Computed values

NiCrTe4 (space group C2/m) by r²SCAN => net spin moment 0.00 μB/atom